Simulation summary

Calculations on Hf4AlP in I422 with r²SCAN yield a reflectivity for light of wavelength 450 nm of 47 %, a reflectivity for light of wavelength 550 nm of 49 %, a reflectivity for light of wavelength 633 nm of 49 % and a reflectivity for light of wavelength 650 nm of 49 %.

Calculations on YPdCuSn in F-43m with r²SCAN yield a reflectivity for light of wavelength 450 nm of 38 %, a reflectivity for light of wavelength 550 nm of 62 %, a reflectivity for light of wavelength 633 nm of 64 % and a reflectivity for light of wavelength 650 nm of 63 %.

Calculations on Sc5HfSb6 in C2/m with r²SCAN+rVV10 yield a reflectivity for light of wavelength 450 nm of 44 %, a reflectivity for light of wavelength 550 nm of 44 %, a reflectivity for light of wavelength 633 nm of 44 % and a reflectivity for light of wavelength 650 nm of 44 %.

Calculations on PtCrO4 in I4_1md with r²SCAN yield a reflectivity for light of wavelength 450 nm of 26 %, a reflectivity for light of wavelength 550 nm of 27 %, a reflectivity for light of wavelength 633 nm of 24 % and a reflectivity for light of wavelength 650 nm of 23 %.

With r²SCAN, we obtain for Ca4Ni3(CN)2C in C2/m a reflectivity for light of wavelength 450 nm of 35 %, a reflectivity for light of wavelength 550 nm of 36 %, a reflectivity for light of wavelength 633 nm of 42 % and a reflectivity for light of wavelength 650 nm of 44 %.

With r²SCAN, we obtain for BiOTeSe2 in P4/nmm a reflectivity for light of wavelength 450 nm of 48 %, a reflectivity for light of wavelength 550 nm of 50 %, a reflectivity for light of wavelength 633 nm of 53 % and a reflectivity for light of wavelength 650 nm of 55 %.

With r²SCAN, we obtain for Pd6In2P in P-62m a reflectivity for light of wavelength 450 nm of 53 %, a reflectivity for light of wavelength 550 nm of 62 %, a reflectivity for light of wavelength 633 nm of 59 % and a reflectivity for light of wavelength 650 nm of 57 %.

Calculations on Y3IrPtAgIn3 in P-6 with r²SCAN yield a reflectivity for light of wavelength 450 nm of 48 %, a reflectivity for light of wavelength 550 nm of 53 %, a reflectivity for light of wavelength 633 nm of 53 % and a reflectivity for light of wavelength 650 nm of 53 %.

With r²SCAN, we obtain for TiCu6Zn in C2/m a reflectivity for light of wavelength 450 nm of 64 %, a reflectivity for light of wavelength 550 nm of 61 %, a reflectivity for light of wavelength 633 nm of 59 % and a reflectivity for light of wavelength 650 nm of 59 %.

With r²SCAN, we obtain for Ti5Sn3Se in P6_3/mcm a reflectivity for light of wavelength 450 nm of 45 %, a reflectivity for light of wavelength 550 nm of 45 %, a reflectivity for light of wavelength 633 nm of 49 % and a reflectivity for light of wavelength 650 nm of 51 %.

With r²SCAN, we obtain for La2RhGa2 in C2/m a reflectivity for light of wavelength 450 nm of 47 %, a reflectivity for light of wavelength 550 nm of 48 %, a reflectivity for light of wavelength 633 nm of 57 % and a reflectivity for light of wavelength 650 nm of 58 %.

With r²SCAN, we obtain for VW5Mo2 in I4/mmm a reflectivity for light of wavelength 450 nm of 53 %, a reflectivity for light of wavelength 550 nm of 54 %, a reflectivity for light of wavelength 633 nm of 58 % and a reflectivity for light of wavelength 650 nm of 59 %.

Calculations on ZrTi2Co2 in Cmc2_1 with r²SCAN yield a reflectivity for light of wavelength 450 nm of 54 %, a reflectivity for light of wavelength 550 nm of 54 %, a reflectivity for light of wavelength 633 nm of 55 % and a reflectivity for light of wavelength 650 nm of 54 %.

Calculations on Sr2Rh4InGa3 in P-4m2 with r²SCAN yield a reflectivity for light of wavelength 450 nm of 53 %, a reflectivity for light of wavelength 550 nm of 59 %, a reflectivity for light of wavelength 633 nm of 60 % and a reflectivity for light of wavelength 650 nm of 61 %.

Calculations on Mg3RhPd in Cmcm with r²SCAN yield a reflectivity for light of wavelength 450 nm of 51 %, a reflectivity for light of wavelength 550 nm of 57 %, a reflectivity for light of wavelength 633 nm of 61 % and a reflectivity for light of wavelength 650 nm of 61 %.

Calculations on ScAgSn2 in P4/mmm with r²SCAN yield a reflectivity for light of wavelength 450 nm of 56 %, a reflectivity for light of wavelength 550 nm of 64 %, a reflectivity for light of wavelength 633 nm of 64 % and a reflectivity for light of wavelength 650 nm of 63 %.

With r²SCAN, we obtain for Zr2Ni3CuAl2 in P3m1 a reflectivity for light of wavelength 450 nm of 50 %, a reflectivity for light of wavelength 550 nm of 47 %, a reflectivity for light of wavelength 633 nm of 44 % and a reflectivity for light of wavelength 650 nm of 44 %.

With r²SCAN, we obtain for LaIn2Ga in P4/mmm a reflectivity for light of wavelength 450 nm of 71 %, a reflectivity for light of wavelength 550 nm of 74 %, a reflectivity for light of wavelength 633 nm of 74 % and a reflectivity for light of wavelength 650 nm of 74 %.

Calculations on WIr2Zn in P4/mmm with r²SCAN yield a reflectivity for light of wavelength 450 nm of 58 %, a reflectivity for light of wavelength 550 nm of 61 %, a reflectivity for light of wavelength 633 nm of 58 % and a reflectivity for light of wavelength 650 nm of 56 %.

Calculations on WNi4Pd in F-43m with r²SCAN yield a reflectivity for light of wavelength 450 nm of 60 %, a reflectivity for light of wavelength 550 nm of 70 %, a reflectivity for light of wavelength 633 nm of 63 % and a reflectivity for light of wavelength 650 nm of 63 %.

With r²SCAN, we obtain for Mg12Ga6Sn in R-3 a reflectivity for light of wavelength 450 nm of 84 %, a reflectivity for light of wavelength 550 nm of 83 %, a reflectivity for light of wavelength 633 nm of 83 % and a reflectivity for light of wavelength 650 nm of 83 %.

Calculations on Ca2RhGa2 in C2/m with r²SCAN yield a reflectivity for light of wavelength 450 nm of 51 %, a reflectivity for light of wavelength 550 nm of 57 %, a reflectivity for light of wavelength 633 nm of 57 % and a reflectivity for light of wavelength 650 nm of 57 %.

With r²SCAN, we obtain for TbAuIn in P-62m a reflectivity for light of wavelength 450 nm of 49 %, a reflectivity for light of wavelength 550 nm of 57 %, a reflectivity for light of wavelength 633 nm of 55 % and a reflectivity for light of wavelength 650 nm of 55 %.

Calculations on Ti4In2BN in P-3m1 with r²SCAN yield a reflectivity for light of wavelength 450 nm of 49 %, a reflectivity for light of wavelength 550 nm of 52 %, a reflectivity for light of wavelength 633 nm of 51 % and a reflectivity for light of wavelength 650 nm of 53 %.